BaAg6In6 (space group Immm, orthorhombic)
functional: DFT (r2SCAN)
real relative permittivity (n² − k²) at 633 nm: -20
ε″(633 nm): 24

CaSnS2 (space group P2_1/m, monoclinic)
functional: r2SCAN+rVV10
slope of Eg versus pressure: -31.2 meV/GPa
computed ∂Eg/∂(ln V): 1.48 eV
computed change in the smallest direct energy gap per unit volumetric strain: 1.46 eV
bulk modulus of elasticity: 47.5 GPa

beta-Cd2(OH)3Cl
functional: hybrid DFT (HSE06)
computed electronic band gap: 3.77 eV

CoPtGe2 (space group Pmc2_1, orthorhombic)
functional: DFT (r2SCAN)
electronic DOS at the Fermi energy: 0.17 per eV per atom

Ti4FeRu3 (space group Pmmm, orthorhombic)
functional: DFT (r2SCAN)
maximum local spin magnetic moment μ_spin within a sphere: 1.07 μB

Gd6RuSi2S14 (space group P3, trigonal)
functional: DFT (r2SCAN)
computed minimum direct band gap: 1.38 eV

Sc5ZrIn6 (space group Immm, orthorhombic)
functional: DFT (r2SCAN)
remark: metallic, and in good metals electrons carry most of the heat
ratio of bulk to shear moduli (K/G): 1.66
vl: 4.68 km s⁻¹
shear-wave speed cs: 2.71 km s⁻¹
Debye velocity: 3.01 km s⁻¹
θ_Debye: 318 K
minimum lattice thermal conductivity: 0.71 W/m·K

La3Co4Al2 (space group C2/m)
functional: DFT (r2SCAN)
average QTAIM charge of La: 1.20 e
average QTAIM charge of Co: -1.25 e
average QTAIM charge of Al: 0.70 e

Ti5P2Te4 (space group R-3m, rhombohedral)
functional: r2SCAN+rVV10
modulus of rigidity (G): 36.8 GPa
Young's modulus E: 92.2 GPa
Poisson's ratio: 0.25
density: 5.99 g/cm³
bulk modulus of elasticity: 58.6 GPa
universal anisotropy index A^U: 0.98

RhPt5 (space group P4/mmm)
functional: DFT (r2SCAN)
Rh–Pt nearest-neighbor distance: 2.73 Å
nearest-neighbour Pt–Pt distance: 2.76 Å

Na11Li5Ba14N6 (space group F-43m, cubic)
functional: DFT (r2SCAN)
PDOS(EF) of barium 5d orbitals per eV per atom of Ba: 0.42
PDOS(EF) of nitrogen 2p orbitals per eV per atom of N: 0.11

L12 Mg3In
functional: DFT (r2SCAN)
reflectivity (450 nm): 82 %
reflectivity (550 nm): 80 %
reflectivity (633 nm): 84 %
reflectivity (650 nm): 84 %

Os2NBr8 (space group C2/m, monoclinic)
functional: r2SCAN+rVV10
average QTAIM atomic volume of Os: 14.5 Å^3
average QTAIM atomic volume of N: 12.0 Å^3
average QTAIM atomic volume of Br: 34.3 Å^3

YMgNi (space group P-62m, hexagonal)
functional: DFT (r2SCAN)
hyperbolic bandwidth: 0.00 eV
mean imaginary dielectric constant ε₂ due to interband transitions at wavelengths of 800 to 2500 nm: 42

YNbRh2Sb2 (space group Pmn21), 121Sb Mössbauer spectrum
functional: DFT (r2SCAN)
average isomer shift relative to InSb: 2.22 mm/s

CuMnGaS4 (space group P4_122, tetragonal)
functional: DFT (r2SCAN)
modulus of rigidity (G): 46.1 GPa
Young's modulus E: 118 GPa
Poisson's ratio: 0.28
density: 4.34 g/cm³
bulk modulus of elasticity: 91.6 GPa
universal anisotropy index A^U: 0.35

V2O3 (vanadium trioxide) (space group P-1, triclinic)
functional: r2SCAN+U
average QTAIM atomic volume of V: 8.1 Å^3
average QTAIM atomic volume of O: 12.4 Å^3

Rb2Pt3Te4 (space group Fmmm, orthorhombic)
functional: r2SCAN+rVV10
average QTAIM atomic volume of Rb: 28.9 Å^3
average QTAIM atomic volume of Pt: 25.8 Å^3
average QTAIM atomic volume of Te: 35.9 Å^3

Y6BTe5 (space group C2/m, monoclinic)
functional: r2SCAN+rVV10
plasma frequency: 3.23 eV
Fermi velocity vF (rms): 4.78 ×10⁵ m/s
ρλ: 23.4 ×10⁻¹⁶ Ω m²
lowest plasma frequency ωp: 3.11 eV
plasma frequency along the direction where it is highest: 3.36 eV
product of bulk resistivity and mean free path (ρ0λ) along the optimal axis: 20.7 ×10⁻¹⁶ Ω m²

La2NF2 (space group P-3m1, trigonal)
functional: r2SCAN+rVV10
bare conduction-electron plasma energy Ep: 3.42 eV
lowest of the three principal unscreened plasma energies: 1.37 eV
lowest plasmon frequency: 1.93 eV
interband absorption onset energy: 0.49 eV
spectral width of the transmission window above the plasmon: 0.57 eV
solar absorptance αs (opaque): 64 %

Sr12As6N (space group R-3, rhombohedral)
functional: r2SCAN+rVV10
atomic volume: 33.6 A^3/atom

Sr2ZnP2 (space group Cmc2_1, orthorhombic)
functional: r2SCAN+rVV10
bulk modulus B0: 52 GPa

SrNi2Cu (space group R-3m, rhombohedral)
functional: DFT (r2SCAN)
real relative permittivity (n² − k²) at 633 nm: -3.2
ε″(633 nm): 14

DyAlO3 (dysprosium orthoaluminate) (space group Pnma, orthorhombic)
functional: DFT (r2SCAN)
elastic stiffness constant C11: 319 GPa
elastic stiffness constant C12: 140 GPa
elastic stiffness constant C13: 135 GPa
elastic stiffness constant C22: 363 GPa
elastic stiffness constant C23: 150 GPa
elastic stiffness constant C33: 396 GPa